Calculated properties

[LDA] LiPSe2 (Cc), As substituting for Se (2-fold site), under +2.4% of biaxial strain in the (100) plane (on the ordered crystal's own axes), 1 in 16 (remark: doubtful: the moment doesn't fit the electron count, so bands are partly filled on this k-mesh): total magnetic moment per cell = 0.557 μ_B, max. atomic spin moment m_s = 0.155 μ_B
[SCAN] rhombohedral LiCl (R-3m, no. 166), sulfur-for-chlorine substitution (S_Cl), under +1% of biaxial strain in the (111) plane, 3.7% S: total magnetic moment per cell = 1 μ_B, max. atomic spin moment m_s = 0.434 μ_B
[SCAN] trigonal Ge2Si (P3m1, no. 156), indium-for-germanium substitution (In_Ge) (site 6 of 8), 12.5% In (remark: doubtful): total magnetic moment per cell = 0.144 μ_B, max. atomic spin moment m_s = 0.041 μ_B
[r2SCAN] wurtzite SiC, neutral carbon monovacancy (V_C), 36-atom cell (remark: doubtful): total magnetic moment per cell = 2 μ_B
[r2SCAN] rhombohedral Li2TaNbO6 (R3, no. 146), neutral native lithium interstitial (Li_i), 40-atom cell (remark: doubtful): total magnetic moment per cell = 0.014 μ_B, max. atomic spin moment m_s = 0.002 μ_B
[PBEsol] tetragonal Rb2Ca2AsSb (P4mm, no. 99), neutral native rubidium interstitial (Rb_i), under +1.5% of biaxial strain in the (001) plane, 24-atom cell (remark: doubtful): total magnetic moment per cell = 0.075 μ_B, max. atomic spin moment m_s = 0.003 μ_B
[PBE] rhombohedral ordered In1.5Ga0.5O3 (R3, no. 146), neutral indium monovacancy (V_In) (site 2 of 3), 40-atom cell: total magnetic moment per cell = 2.997 μ_B, max. atomic spin moment m_s = 0.432 μ_B
[PBEsol] orthorhombic Sr2PdO3 (Immm, no. 71), gold-for-palladium substitution (Au_Pd), 1 in 5 (remark: doubtful: the moment doesn't fit the electron count, so bands are partly filled on this k-mesh): total magnetic moment per cell = 0.555 μ_B, max. atomic spin moment m_s = 0.111 μ_B
[r2SCAN] hexagonal ordered ZnS0.5Se0.5 (P63mc, no. 186), gallium-for-zinc substitution (Ga_Zn) (next to 1 S and 3 Se), 1 in 16 (remark: doubtful: the moment doesn't fit the electron count, so bands are partly filled on this k-mesh): total magnetic moment per cell = 0.668 μ_B, max. atomic spin moment m_s = 0.189 μ_B
[PBE] rhombohedral BaPbS2 (R-3m, no. 166), antimony-for-sulfur substitution (Sb_S), 1 in 14: total magnetic moment per cell = 0.998 μ_B, max. atomic spin moment m_s = 0.510 μ_B
[r2SCAN+D3(BJ)] trigonal Hf4S5ClSe2 (P3m1, no. 156), far pair (remark: doubtful: the moment doesn't fit the electron count, so bands are partly filled on this k-mesh): total magnetic moment per cell = 0.782 μ_B, max. atomic spin moment m_s = 0.048 μ_B
[PBEsol] trigonal Mg2CdZnTe4 (P3m1, no. 156), neutral zinc monovacancy (V_Zn), 32-atom cell (remark: doubtful): total magnetic moment per cell = 0.181 μ_B, max. atomic spin moment m_s = 0.024 μ_B